Computed values

Rh3Se8 [R-3], at the r2SCAN equilibrium geometry; PBEsol; product ρλ of resistivity and mean free path (constant mean free path, along a): 26.5 ×10⁻¹⁶ Ω m²; product ρλ of resistivity and mean free path (constant mean free path, along c): 118 ×10⁻¹⁶ Ω m²; product ρλ of resistivity and mean free path (constant mean free path, from the conductivity's mean over directions): 35.7 ×10⁻¹⁶ Ω m²
amorphous In-Ga-Zn-O (In:Ga:Zn = 1:1:4), O atom (bonded to 1 In and 3 Zn; 2.91 Å from the defect) at an O vacancy holding one H (charge -1; as H on metal; the missing O was bonded to 4 Zn; nearest metals Zn at 1.5 Å, Zn at 1.7 Å, In at 2.1 Å, Zn at 2.7 Å and Zn at 3.3 Å); r2SCAN (remark: not checked against measurements; a learned potential made the glass; it may ionize in a larger cell; metals trap two of the electrons, and in HSE06 such forms are almost never as stable as charge +1; without the cell's charged background, about 0.2 eV higher per unit of positive charge; with the core hole its sign may differ); initial-state O 1s binding-energy shift (relative to its element's mean in the defect-free film): -0.03 eV; initial-state O 1s binding-energy shift (relative to the same atom without the defect): 0.09 eV
aqueous scission of the silicon–oxygen bond in Si(OSiH3)2F-OSiH3 (a molecular model for SiO2) by HF in the presence of H3O⁺, microsolvated by 3 additional H2O, c(preassociated etchant) = 1 mol/L, associative path; ωB97M-V/SMD//B3LYP-D4 (remark: this method missed its lab check); electronic energy of the product complex relative to the separated reactants: -42.4 kJ/mol
rutile (titanium dioxide), Br(O) defect; r²SCAN with HSE06 band edges + a polaron self-interaction correction (remark: such peaks were too low in GaN; this method missed its lab check on levels); emission peak if radiative (hole capture at charge 0): 2.59 eV
porous organosilicate glass (SiCOH) with two methyl groups to three Si (modelled as Si27C18O45H54), one N2 molecule; r²SCAN+rVV10 (remark: not checked against measurements; the glass is a bond-switching model; in some cells a lower path may be missing, or the top is approximate, as no saddle converged, or what the saddle joins is unconfirmed); barrier to permeation (highest point of the easiest path through the glass, relative to the free gas, median over 5 cells): -0.12 eV; barrier to permeation with zero-point energy (highest point of the easiest path through the glass, relative to the free gas, median over 5 cells): -0.11 eV; barrier to diffusion (highest point of the easiest path through the glass, relative to the lowest site, median over 5 cells): 0.08 eV; barrier to diffusion with zero-point energy (highest point of the easiest path through the glass, relative to the lowest site, median over 5 cells): 0.07 eV
hydroxylated monoclinic HfO2(-111), with 2.3 terminal OH and 2.3 bridging OH per nm², reaction O-H* + TaCl5 → O-TaCl4* + HCl (first ligand exchange), 1.31 nm² cell; transition-state theory on r²SCAN+rVV10 (remark: this method missed its lab check on barriers; other bonds change too; the products lie above the transition state; the saddle may be that of another motion); log10 of the rate constant of crossing the barrier in s⁻¹ (from the adsorbed state, 100 °C): -1.5; log10 of the rate constant of crossing the barrier in s⁻¹ (from the adsorbed state, 200 °C): 1.7; log10 of the rate constant of crossing the barrier in s⁻¹ (from the adsorbed state, 300 °C): 3.8; log10 of the rate constant of crossing the barrier in s⁻¹ (from the adsorbed state, 400 °C): 5.2
amorphous InGaZnO4 of low density (5.53 g/cm³), O atom (bonded to 2 In and 1 Ga at 1.80 to 2.15 Å), defect-free, quenched sample 2; LAK on r²SCAN geometries (remark: such values missed their lab check; a learned potential made the glass); quadrupole coupling C_Q of ¹⁷O: 5.52 MHz
amorphous In-Zn-O with In:Zn = 1:3, O atom (bonded to 2 In and 2 Zn; 3.27 Å from the defect) at interstitial H (charge -1; as H on metal; nearest metals Zn at 1.7 Å, Zn at 1.7 Å, Zn at 2.9 Å, In at 2.9 Å and Zn at 3.1 Å); r2SCAN (remark: such values missed their lab check; a learned potential made the glass; usually not the lowest form at this charge); quadrupole coupling C_Q of ¹⁷O: 2.99 MHz; field-gradient asymmetry η: 0.18
4H-SiC(0001), with one H on each top Si atom, after replacing 12.2 H per nm² by F, removal of one surface atom as SiF4(g), simulation cell with a 0.98 nm² cross-section parallel to the surface; r²SCAN+rVV10 (remark: not checked against measurements; a rebuilt layer, which a real surface needn't reach; an upper bound; on the hexagonally stacked one of this polytype's two terraces); removal energy (at the easiest site found, with any ligands taken from the surface): 9.41 eV
MgO (magnesium oxide) [Fm-3m], Y(Mg) defect, q = +1; HSE06 (partly with r²SCAN force constants) + T-matrix (remark: not checked against measurements; the defect's scattering is probably a little low; a weak resonance can come from the cell's size); resonant phonon-scattering frequency: 5.1 THz
gaseous SbEt⁺, doublet, cation of: ethylantimony; ωB97X-D3(BJ); Sb-C distance (center to ligand): 2.096 Å
bare Ru(0001) surface, one impact of a neutral 25 eV H atom, normal incidence, aimed 0.1 Å from the topmost Ru atom, impact parameters 0.10 Å to top-layer Ru and 1.48 Å to Ru lying 2.0 Å below the top, slab temperature 0 K; r²SCAN molecular dynamics (remark: not checked against measurements; the pseudopotentials make the closest collision's repulsion too high; one trajectory, not a mean; leaves out the loss to the electrons, which may be larger); number of the slab's bonds left broken: 0.00
free pair of neutral helium and vanadium atoms, unrestricted formalism, lowest electronic state obtained; scalar-relativistic r²SCAN; expectation value of S² (0.6 Å apart): 3.76; expectation value of S² (0.7 Å apart): 3.77; expectation value of S² (0.8 Å apart): 3.77; expectation value of S² (0.9 Å apart): 3.77; expectation value of S² (1 Å apart): 3.78; expectation value of S² (1.1 Å apart): 8.75
the gas-phase dissociation ZnEt(tBu)⁺ → Zn(tBu)⁺ + C2H5; ωB97M-V//ωB97X-D3(BJ) (remark: not checked against measurements); dissociation energy at 0 K: 1.69 eV
C solute at the Σ3 (111)[1-10] STGB in fcc Ir, one solute per 0.77 nm² of boundary area; RPBE (remark: only its sign in r2SCAN was checked against measurements); Rice-Wang change in the work of separation per solute atom (negative if embrittling) (solute at its most stable site on either fracture surface): -2.15 eV
WO(CH3)Cl3 on W(110); rev-vdW-DF2 (remark: some starts fell apart, so it may be short-lived); longest C-H bond length within the adsorbate: 1.17 Å; longest W-Cl bond length within the adsorbate: 2.55 Å; W-O bond length within the adsorbate: 2.12 Å
amorphous In-Ga-Zn oxide (In:Ga:Zn = 5:1:3), O atom (bonded to 1 In, 1 Ga and 1 Zn at 1.88 to 2.11 Å), defect-free, quenched sample 3; HSE06 on r²SCAN geometries (remark: such values missed their lab check; a learned potential made the glass); quadrupole coupling C_Q of ¹⁷O: 5.90 MHz
the gas-phase reaction Te(SiMe3)2 + HF → Te(SiMe3)F + SiHMe3; ωB97M-V//PBE0-D3(BJ) (remark: not checked against measurements); reaction enthalpy at 298 K: 117.9 kJ/mol; Gibbs energy of reaction at 298 K and 1 bar: 106 kJ/mol; Gibbs energy of reaction at 500 K and 1 bar: 97 kJ/mol; Gibbs energy of reaction at 700 K and 1 bar: 89 kJ/mol
2H-aluminum nitride, v(N) defect, charge 0, spin 1/2, about Cs symmetry, nucleus: Al with 3 N at 1.88 to 1.90 Å, with the most spin; DD-PBE0 on HSE06 geometries; quadrupole coupling eQVzz/h of ²⁷Al: 8.68 MHz; net spin on the atom (in its Voronoi cell): 0.171 electrons
adlayer of OH on the Si-terminated (110) surface of Mo3Si, 1.35 nm² of surface per periodic cell; rev-vdW-DF2 (remark: lies above a mixture of thinner and denser layers in rev-vdW-DF2); work function (3.0 per nm²): 4.50 eV; mean Bader charge per adsorbate (3.0 per nm²): -0.79 e; work function (5.9 per nm²): 4.40 eV; mean Bader charge per adsorbate (5.9 per nm²): -0.76 e
H_i in a-Ga-Zn-O (Ga:Zn = 2:1), q = +1, hydroxyl with O–Ga = 1.86 Å and O–Zn = 2.05 Å, next O at 2.71 Å from H; r2SCAN (remark: a learned potential made the glass; this method's wavenumbers just missed their lab check); harmonic O-H stretch wavenumber: 3794 cm-1; O-H bond length: 0.964 Å; Bader charge of H: 0.58 e
α-MoSi2 [I4/mmm], Hf on Mo's site; RPBE (remark: not checked against measurements); lowest principal value of the elastic dipole (positive if it expands the crystal): 7.2 eV; middle principal value of the elastic dipole (positive if it expands the crystal): 7.2 eV; highest principal value of the elastic dipole (positive if it expands the crystal): 14.2 eV
clean GaN(0001)-2×2 with Ga adatoms, band of the antisymmetric stretch of H bonded to two Ga (mixed with the symmetric stretch of H bonded to two Ga; one mode per cell) at the reacting site after the step H2(g) → H* + H* (at an adatom and the nearest rest atom (bare Ga and bare Ga)), 1.0 nm² cell; rev-vdW-DF2 (remark: not checked against measurements; the product may have lower forms); infrared intensity (per cell, field normal to the surface): 11 km/mol
AlPd [P213], Al-rich by 0.2 at.%; r²SCAN + dilute-defect thermodynamics (remark: this method missed its lab check on diffusion in compounds); effective activation energy at 300 °C of diffusion by the Pd interstitial, formation plus migration: 4.89 eV
w-AlN(0001) capacitor (Pt(110) electrodes, shorted, V = 0), 8 cation monolayers numbered in the direction of the polarization, single-domain state, abrupt contacts to face-centred cubic Pt strained onto the film; r²SCAN+rVV10 (remark: not checked against measurements; an electrode reconstructed); density of states at the Fermi level in cation plane 1: 0.0092 per eV per cation; density of states at the Fermi level in cation plane 2: 0.0013 per eV per cation; density of states at the Fermi level in cation plane 3: 0.00015 per eV per cation; density of states at the Fermi level in cation plane 4: 1.9e-05 per eV per cation; density of states at the Fermi level in cation plane 5: 2.4e-05 per eV per cation; density of states at the Fermi level in cation plane 6: 0.00014 per eV per cation
Al(C2H5)3/θ-CuAl2(001) (Al termination, Cu precoverage 21.9 nm⁻²), 1.46 nm² of surface per periodic cell; rev-vdW-DF2 (remark: this method missed its lab check on clean surfaces; the surface itself rearranges; the layer rearranges into a lower form than its reference; an adsorbed state may be short-lived; the layer has a lower arrangement that the search missed; the layer is metastable); adsorption energy (negative if bound): -1.88 eV; change in adsorption energy from the clean surface (positive if weaker): -0.65 eV
rutile tin dioxide, C(O) defect, μ_i = μ_i(pure element) for every species; r²SCAN with HSE06 band edges (remark: an unsure finite-size correction; not checked against measurements); formation energy with Fermi level in mid gap: 4.37 eV; most stable charge with Fermi level in mid gap: 4 e
gaseous ZrCl3(StBu), name: (tert-butanethiolato)trichlorozirconium; ωB97X-D3(BJ); zero-point energy: 3.500 eV
tetragonal (P42/nmc) HfO2 co-doped with 3.12 at.% Sc and 3.12 at.% Nb (cation basis), σ = 0, single SQS configuration, Hf30ScNbO64; r²SCAN+rVV10 (remark: not checked against measurements); shortest edge of the pseudocubic cell: 5.044 Å; middle edge of the pseudocubic cell: 5.045 Å; longest edge of the pseudocubic cell: 5.177 Å
bare (001) surface of C54-TiSi2, surface Si atom (bonded to 2 Si and 4 Ti, and to Si of the adsorbate; 0.2 Å below the adsorbate-free surface's top heavy atom) beside intact adsorbed trisilylamine, 0.64 nm⁻² coverage; r²SCAN on r²SCAN+rVV10 geometries (remark: the thin slab distorts; the surface is metastable, as it has a lower form; at best metastable, as a reacted form is lower; a bond of the surface opens); Bader charge of Si (ground state): -0.61 e; Bader charge of Si (with the core hole, counting its charge): -1.30 e
MoF adsorbed on Mo(110) precovered with 8.9 C per nm², 1.12 nm² cell; r²SCAN+rVV10//rev-vdW-DF2 (remark: the same calculation in rev-vdW-DF2 missed its lab check on clean surfaces; the surface itself rearranges; the layer rearranges into a higher form than its reference, and a lower one may exist; the layer has a lower arrangement that the search missed; may include a further rebuilding of the surface); formation energy (against Mo(s), HF(g) and H2(g)): -1.89 eV; change in adsorption energy from the clean surface (positive if weaker): -1.48 eV
gas-phase oxidative addition Ru(CH3)Cp(CO) + NH3 → RuH(CH3)(NH2)Cp(CO); ωB97X-D3(BJ); activation entropy at 298 K and 1 bar (from separated reactants, singlet path): -163.6 J/(mol K); zero-point contribution to the activation enthalpy (from separated reactants, singlet path): 3.1 kJ/mol